{"formula": "AlMe2Cl adsorbed on bare monoclinic ZrO2(001)", "case": "coverage 0.93 per nm², reacted: split into AlC2H6 (on O) and Cl (on Zr), 1 Al-Cl bond opened", "xc": "r2SCAN+rVV10", "remark": "not checked against measurements; counts from the monomer, though the vapour can be largely dimers; the surface is metastable, as it has a lower form; other products may be lower", "ΔE_ads, reactive, from the gas phase (exothermic < 0) [eV]": -4.03}
{"formula": "3-hexyne adsorbed on dried amorphous SiO2, with strained, exposed Si and 1.4 free OH per nm²", "case": "coverage 0.69 per nm², reacted: 1 of its C on 1 Si, 1 of its C on 1 O, inserted into a surface bond, and in the surface 1 Si-O bond opened", "xc": "rev-vdW-DF2//r2SCAN+rVV10", "remark": "the same calculation in r2SCAN+rVV10 missed its lab check; one small patch, and a learned potential made the glass; the surface is metastable, as it has a lower form; other products may be lower", "ΔE_ads, reactive, from the gas phase (exothermic < 0) [eV]": -1.89}
{"formula": "hexafluorobutadiene adsorbed on AlN(0001), with NH2 on three in four of the top Al atoms and NH3 on the rest", "case": "coverage 1.00 per nm², reacted: split into C4HF5 (with H from the surface, on N) and F (unbound), 1 C-F bond opened", "xc": "RPBE-D3//r2SCAN+rVV10", "remark": "not checked against measurements; the slab has an unscreened polarization field; other products may be lower", "ΔE_ads, reactive, from the gas phase (exothermic < 0) [eV]": -2.12}
{"formula": "COS on the Si(100)-(2×1):H surface, one H on every dimer atom", "case": "coverage 0.85 per nm², reacted: its S on 1 Si, its C on 1 Si, inserted into a surface bond, and in the surface 1 Si-Si bond opened", "xc": "RPBE-D3//r2SCAN+rVV10", "remark": "not checked against measurements; other products may be lower", "ΔE_ads, reactive, from the gas phase (exothermic < 0) [eV]": -0.21}